Simulation summary

We ran HISS on one Cl atom replacing one O atom in a-InGaZnO$_4$ cooled at a rate of 270 K ps⁻¹ (Fermi level at E$_c$, μ referenced to ½E[Cl$_2$] and ½E[O$_2$]) (remark: a learned potential made the glass; not checked against measurements; some of its traps are shallow in r2SCAN, and may ionise in a larger cell) and found that its standard deviation over sites of the formation energy (charge -1) is 0.99 eV.